DFT results

At the SCAN level, a sheet of Sb2Te3 shows an electron affinity of 4.24 eV.

According to GGA-PBE, Sc$_3$In$_2$N$_5$ (C2/m) (uniaxial strain ∥ [001]: -2.25%) has a longest distance from N to its first shell of neighbours of 2.340 Å and a mean transverse strain of 0.481 %.

According to GGA-PBEsol, Ru$_3$Co$_6$Cu$_5$ (P3m1) (uniaxial strain ∥ [0001]: -0.5%) has a mean transverse strain of 0.118 %.

At the rigid-ion Morse (force field) level, BaAl$_2$ZrO$_6$ (I-42m) shows a volume of 10.8 Å³ per atom.

According to SevenNet-0 (machine-learned potential), Ti$_2$Ru$_4$IrAl$_3$ (P4mm) (ε$_{biax}$ = -2.4% in the (001) plane) has an energy relative to the unstrained cell of 13.20 meV/atom and a mean in-plane stress, positive in tension of -6.484 GPa.

At the WC level, CdSnHg2Te4 (Pmmm) (remark: doubtful: it includes the strain energy of another functional's geometry) shows an energy of formation of -0.20 eV per atom.

At the PET-OMat-S (machine-learned potential) level, RhCo (P-6m2) (ε$_{biax}$ = -2% in the (0001) plane) shows a volume of 12.2 Å³ per atom.

At the GGA-PBEsol level, Sr2HfTiO6 (Pmm2) (-1.2% biaxial strain in the (001) plane) shows a lattice constant a of 3.963 Å, a lattice constant b of 7.837 Å, a lattice constant c of 4.104 Å, a density of 6.482 g/cm³, a mean distance to the nearest neighbour of 2.074 Å and a shortest distance from Ti to its first shell of neighbours of 1.830 Å.